1. zinc-blende SiGe(110) surface, 5.9 Å film, hydrogen-capped: HSEsol ionization potential 5.1 eV
2. rhombohedral Ta3Nb3Fe7 (space group R3m): SevenNet-l3i5 (machine-learned potential) polycrystalline transverse sound velocity 2.466 km/s, Debye temperature (elastic) 341.4 K
3. tetragonal TiNbO4(100) surface (space group P-42_1m), 4.8 Å film: PBE mean distance to the closest neighbouring atom 1.882 Å, film thickness measured between the outermost atomic centers 4.577 Å, minimum interatomic distance 1.871 Å
4. trigonal TiWCN (space group P3m1): LDA (VWN) density of states within about 0.4 eV of the Fermi energy 0.509 states/eV per atom, maximum spin magnetic moment on a single atom 0.000 Bohr magnetons